tetragonal YNbO4 in I41/a, (001) surface, 5.4 Å film by DFT-LDA (remark: doubtful: it includes the strain energy of another functional's geometry) => surface energy 1.11 J/m2
Ni2AgCuAl6 in P3m1, (11-20) surface, 8.2 Å film by r2SCAN meta-GGA => surface energy 1.36 J/m2
CoGeTe in Pbca, neutral tellurium on the cobalt site (Te_Co), 24-atom cell by r2SCAN meta-GGA (remark: doubtful: the moment doesn't fit the electron count, so bands are partly filled on this k-mesh) => computed E_gap (HOMO-LUMO) 0.000 eV
BaSn₂Te₃(010) surface in C2/c, 9.9 Å film by DFT-LDA (remark: doubtful) => surface energy 0.36 J/m2
Ta₂WCu in P4/mmm by DFT (PBEsol) => V/N 15.7 Å³ per atom
Ca₂AuGa in P4/mmm, neutral gold on the calcium site (Au_Ca), 32-atom cell by r2SCAN meta-GGA => average outward displacement of the defect's nearest neighbors -0.099 angstrom, maximum atomic displacement in the host lattice 0.584 angstrom
La₂Ni₂Ga(100) surface in Cmmm, 7.9 Å film by PET-OMat-S (machine-learned potential) => surface energy 0.95 J/m2
CaZn₄Al₂(101) surface in I4/mmm, 12.3 Å film by vdW-DF3-opt2 (remark: doubtful) => density of states within about 0.2 eV of the Fermi energy 0.454 states/eV per atom
ScTaRuIr in F-43m, Mo substituting for Ta, 1 in 8 by rMS-RPBEl (remark: doubtful: it includes the strain energy of another functional's geometry) => ΔE_sub 1.37 eV
PtSbSe(100) surface in Pmn2₁, 10.2 Å film by HSE06 hybrid DFT => work function Φ 4.78 eV
Mg4RhNi in I422, (100) surface, 6.2 Å film by DFT (PBEsol) (remark: doubtful) => density of states within about 0.2 eV of the Fermi energy 0.564 states/eV per atom
ordered GaP₀.₃₇₅As₀.₆₂₅ in P2, neutral phosphorus on the arsenic site (P_As) (site 2 of 3), 32-atom cell, from the pure elements by DFT-LDA (remark: doubtful: it includes the strain energy of another functional's geometry) => formation energy -0.11 eV
ScZnSn in Pnma by PET-MAD-S 1.6 (machine-learned potential) (remark: without LO-TO splitting) => highest phonon wavenumber at q = 0 (without LO–TO splitting) 219 cm^-1
SrSi2-type barium disilicide, tantalum substituting for barium (Ta_Ba), 12.5% Ta by BEEF-vdW => computed E_gap (HOMO-LUMO) 0.000 eV
YSi₃ in I4/mmm, gadolinium substituting for yttrium (Gd_Y) (site 1 of 2), 1 in 8 by PBEsol+U => density of states within about 0.4 eV of the Fermi energy 0.369 states/eV per atom, spin polarisation near the Fermi level 0.24 %, total spin magnetic moment of the cell 7.02 μB, largest atomic spin magnetic moment 6.903 μB
Ta₆W₅Al in C2/m, neutral tantalum vacancy (V_Ta) (next to 2 Al, 6 Ta and 6 W), 24-atom cell by r2SCAN meta-GGA => density of states within about 0.4 eV of the Fermi energy 0.714 states/eV per atom
Y₂CF₂(112̄0) surface in P3̄m1, 7.3 Å film by DFT (PBEsol) => electron affinity (EA) 1.79 eV
Ta₂MoCrN₄(112̄0) surface in P6̄m2, 7.1 Å film by HSE06 hybrid DFT => work function Φ 4.03 eV
PtPdAgGa in P4mm, neutral platinum on the palladium site (Pt_Pd), 32-atom cell, from the pure elements by PET-OMAD-S (machine-learned potential) => formation energy 0.10 eV
ZrAg₂In in Fm3̄m by DFT (PBEsol) => elastic stiffness coefficient c44 69.32 GPa, Poisson's ratio (Voigt–Reuss–Hill average) 0.382
MgCd₂S₂Te in Cm by DFT (PBEsol) (remark: doubtful: the gap is so narrow that the bands may be crossed or inverted) => computed bandgap 0.13 eV
Ti₂Ag in I4/mmm by r2SCAN+D3(BJ)-ATM => density of states within about 0.4 eV of the Fermi energy 0.724 states/eV per atom
ordered Ga₀.₅Al₀.₅P in P2₁/m, neutral gallium on the aluminum site (Ga_Al), 32-atom cell, from the pure elements by r2SCAN+D4 (remark: doubtful: it includes the strain energy of another functional's geometry) => formation energy 0.13 eV
Na₂AgTl₃S₆ in C2/m by r2SCAN meta-GGA => E_f -0.53 eV/atom
Cu₅Sb(010) surface in C2/m, 3.7 Å film by DFT-LDA => computed bandgap 0.00 eV
HfPdSi in Pnma, arsenic substituting for silicon (As_Si), 1 in 8 by PET-OMAD-S (machine-learned potential) => ΔE_sub 0.28 eV
TiVO₄(100) surface in Pmma, 5.7 Å film by DFT (PBEsol) => net magnetization 0.13 μB/atom
BaIrPdIn₂ in P4/nmm, neutral indium vacancy (V_In) (4-fold site), 30-atom cell by r2SCAN meta-GGA => average outward displacement of the defect's nearest neighbors 0.150 angstrom, maximum atomic displacement in the host lattice 0.182 angstrom
NaHgPbSb in F4̄3m by r2SCAN meta-GGA => E_f -0.22 eV/atom
Ga₄BAs₅ in I4̄, bismuth substituting for arsenic (Bi_As) (next to 4 Ga), 1 in 15 by AM05 (remark: doubtful: it includes the strain energy of another functional's geometry) => ΔE_sub 1.40 eV
Ti₄AlCNO in Imm2 by vdW-DF-C09 => computed bandgap 0.00 eV
BaCu₂In(112̄0) surface in R3̄m, 9.0 Å film by DFT-LDA => density of states within about 0.2 eV of the Fermi energy 0.688 states/eV per atom